| Formula | Symmetry | Theory | Average plasma frequency [eV] |
|---|---|---|---|
| LiMnTe2 | P4/mmm | r²SCAN, from the Fermi surface | 4.06 |